| Formula | Space group | Case | Method | Result | experiment |
|---|---|---|---|---|---|
| BiOBr | Pnma | - | DFT-r2SCAN | enthalpy of formation -1.22 eV/atom | BiOBr (P4/nmm): formation enthalpy = -1.03 eV/atom |
| HfSSe | Cm | neutral Se vacancy (site 3 of 3), 27-atom cell | r2SCAN+D3(BJ) | calculated largest energy gap near the Fermi level 1.344 eV; calculated ε(lowest unoccupied) − ε(highest occupied) 0.000 eV | - |